Calculated properties

the gas-phase ligand exchange NbF5 + SiH2I2 → NbF4I + SiH2FI was studied in ωB97M-V//ωB97X-D3(BJ) (remark: not checked against measurements), where its reaction enthalpy at 298 K equals -8.0 kJ/mol, its Gibbs energy of reaction at 100 °C and 1 bar equals -13.5 kJ/mol, its Gibbs energy of reaction at 200 °C and 1 bar equals -14.9 kJ/mol, its Gibbs energy of reaction at 300 °C and 1 bar equals -16.3 kJ/mol and its Gibbs energy of reaction at 400 °C and 1 bar equals -17.6 kJ/mol.

the gas-phase reaction Ru(Me-amd)2(CO)2 → Ru(Me-amd)(CH3)(CO)2 + CH3NCNCH3 (Me-amd: N,N'-dimethylacetamidinate) was studied in CCSD(T)//PBE0-D3(BJ) (remark: not checked against measurements), where its reaction enthalpy at 298 K equals 210.2 kJ/mol.

the gas-phase reaction ReO3(OtBu) → ReO3(OH) + Me2C=CH2 was studied in ωB97M(2)//PBE0-D3(BJ) (remark: not checked against measurements), where its reaction enthalpy at 298 K equals 94.2 kJ/mol.

the gas-phase protolysis BBr3 + N2H4 → BBr2NHNH2 + HBr was studied in PW6B95-D3(BJ)//ωB97X-D3(BJ), where its reaction enthalpy at 298 K equals -77.3 kJ/mol.

the gas-phase abstraction SiH4 + O → SiH3 + OH was studied in PW6B95-D3(BJ)//ωB97X-D3(BJ), where its reaction enthalpy at 298 K equals -45.2 kJ/mol.

the gas-phase reaction Ru(C2H5)Cp(CO)2 + SiH(OSiH3)3 → RuHCp(CO)2 + Si(OSiH3)3(CH2CH3) (second reactant: a molecular model of a hydride; surface modeled: silica) was studied in PBE0-D3(BJ)//ωB97X-D3(BJ) (remark: not checked against measurements), where its reaction enthalpy at 298 K equals -82.3 kJ/mol.

the gas-phase reaction RuCpEt(CO)2 + HF → RuCpF(CO)2 + C2H6 was studied in CCSD(T)//PBE0-D3(BJ) (remark: not checked against measurements), where its reaction enthalpy at 298 K equals 5.2 kJ/mol.

the gas-phase reaction GeMe4 + NH3 → GeMe3(NH2) + CH4 was studied in CCSD(T)//PBE0-D3(BJ) (remark: not checked against measurements), where its reaction enthalpy at 298 K equals -24.1 kJ/mol.